With LDA, we obtain for wurtzite AlN containing 27.1 at.% scandium relative to total cations ((0001) layer biaxially strained by -1%, one Al₃₅Sc₁₃N₄₈ quasirandom cell, no configurational averaging) (remark: not checked against measurements) a static k value perpendicular to the c-axis at fixed strain of 9.39 and a static k value along c at fixed strain of 12.04.
Calculations on the gas-phase reaction TeH(nPr) → TeH2 + propene with CCSD(T)//PBE0-D3(BJ) (remark: not checked against measurements) yield an enthalpy of reaction at 298 K of 82.9 kJ mol⁻¹.
Calculations on the Vac_O–N_O pair in sinoite (disilicon dinitride oxide) (charge +2, spin 1/2, about Cs symmetry, nucleus: Si with 1 O at 1.62 Å and 3 N at 1.71 to 1.73 Å, 3.88 Å from the atom with the most spin, mean of 2 alike) with PBEsol on HSE06 geometries yield a Voronoi spin population of the atom of 0.001 electrons.
Calculations on the gas-phase abstraction Ir(MeCp)(chd) + OH → Ir(cyclo[C(CH2)CHCHCHCH])(chd) + H2O (chd: 1,3-cyclohexadiene) with ωB97X-D3(BJ) yield a charge on Ir in the first product from Hirshfeld population analysis of 0.16 e, a r(O–H) for the bond formed in the second product of 0.96 Å, a MBO of the newly formed O–H bond in product 2 of 1.00 and a Hirshfeld charge at the O center of the second product of -0.33 e.